Computed values

According to ωB97M-V/SMD//B3LYP-D4, the aqueous cleavage of the Si-P bond of SiH2(OH)-PH2 (a cluster model of phosphorus-doped silicon) by F⁻ with NH4⁺ (3 further explicit waters, etchant at 1 mol/L, its parts already together, associative path) (remark: this method missed its lab check; the change with temperature is unreliable) has an activation free energy at 80 °C (largest rise from the reactants or any earlier minimum) of 52.2 kJ mol⁻¹ and a log10 of the per-bond transition state theory rate in s⁻¹ at 80 °C with 1 M preformed etchant complex of 5.1.
At the ωB97M-V/SMD//B3LYP-D4 level, Sc–N bond cleavage in ScCl2(H2O)-NHSc(OH)2(H2O) (a cluster model of ScN) by OH⁻ in aqueous solution (3 further explicit waters, etchant at 1 mol/L, hydrolysis) (remark: this method missed its lab check; the change with temperature is unreliable; the metal has fewer neighbors than in many solids, so may react far more easily than its film; the metal may hold too few waters; ωB97M-V's barriers on metals are below measured ones; forms with a further bridge, which can be much lower, were left out) shows an activation free energy at 80 °C (largest rise from the reactants or any earlier minimum) of 53.8 kJ mol⁻¹ and a log₁₀(k_TST/s⁻¹) per bond (80 °C, [etchant] = 1 M) of 4.9.
At the ωB97M-V/SMD//B3LYP-D4 level, H3O⁺-mediated Ge–Si bond hydrolysis in Ge(SiH3)3–SiH3 (SiGe cluster model) in aqueous solution (3 further explicit waters, etchant at 1 mol/L, dissociative path) (remark: this method missed its lab check; the change with temperature is unreliable; ωB97M-V's barriers for Ge and SiGe are far above those from measured etch rates) shows an activation free energy at 80 °C (largest rise from the reactants or any earlier minimum) of 221.3 kJ mol⁻¹, a log₁₀(k_TST/s⁻¹) per bond (80 °C, [etchant] = 1 M) of -19.9, an activation free energy at 160 °C (largest rise from the reactants or any earlier minimum) of 234.7 kJ mol⁻¹ and a log₁₀(k_TST/s⁻¹) per bond (160 °C, [etchant] = 1 M) of -15.3.